Calculated properties

Calculations on RbOs2O6 (rubidium osmium oxide) (Fd-3m) ([001] axis strained uniaxially by -1.5%) with GGA-PBE yield a near-Fermi-level density of states (DOS, window half-width ≈ 0.4 eV) of 0.600 states/eV per atom.

With MACE-MPA-0 (machine-learned potential), we obtain for ordered SnSe0.2Te0.8 (R-3m) ((0001)-plane biaxial strain: -0.5%) a strain energy of 0.256 meV per atom and a half-trace of the in-plane stress tensor (compression negative) of -0.258 GPa.